DFT results

Within transition-state theory on ωB97M-V//r2SCAN+rVV10, bis(cyclopentadienyl)dimethylhafnium adsorbed on a full inhibitor layer of trimethoxy(propyl)silane (bound by Si(nPr)(OMe)3 + H* → SiC5H13O2* + CH4O; 2.5 per nm²) on amorphous HfO2 with 6.7 OH per nm² (1.19 nm² cell) (remark: not checked against measurements; one patch of a glass that a learned potential made; with estimated vibrations) is found to have a Arrhenius activation energy of molecular desorption (250 °C) of 0.68 eV, a log10 of the rate constant of molecular desorption in s⁻¹ (150 °C) of 9.7, a log10 of the rate constant of molecular desorption in s⁻¹ (250 °C) of 11.3 and a log10 of the rate constant of molecular desorption in s⁻¹ (350 °C) of 12.3. The reaction SiMe2(nBu)(NMe2) → C8H20NSi* + H* (by C-H scission; SiMe2(nBu)(NMe2) = butyl(dimethylamino)dimethylsilane) on clean tungsten (110) surface (1.13 nm² supercell, gas pressure 10 Pa) was studied in transition-state theory on optB88-vdW//r2SCAN+rVV10 (remark: r2SCAN+rVV10 missed its lab check on sticking probabilities; crowded by its periodic images), where its log10 of the net rate per site in s⁻¹, ignoring competing reactions (150 °C) equals 4.3, its log10 of the net rate per site in s⁻¹, ignoring competing reactions (250 °C) equals 4.3, its log10 of the net rate per site in s⁻¹, ignoring competing reactions (350 °C) equals 4.2 and its log10 of the net rate per site in s⁻¹, ignoring competing reactions (450 °C) equals 4.0.